First-principles data

According to DFT (r2SCAN), N3 Sc2 Zr1 in #164 has a volume of 12 Å^3/atom.
According to DFT (r2SCAN), Ca2 O5 Sc2 in #63 has a volume of 12 Å^3/atom.
According to HSEsol, Cd6 Mg6 P24 Pb1 Sn11 in #5 has a volume of 25 Å^3/atom.
According to DFT (r2SCAN), O4 Ti3 in #139 has a volume of 10 Å^3/atom.